First-principles data

Rb6ICl5 (P-62m) / PET-OMAD-S (machine-learned potential) / K_0: 14 GPa
MnRb2Cl5Br (I4mm) / PBEsol / K_0: 13 GPa